Simulation summary

compound	space group	system	functional	theoretical electronic band gap [eV]
LiAg₃I₄	I4̄2m, tetragonal	(001) plane strained biaxially by +1%	HISS+SOC	3.19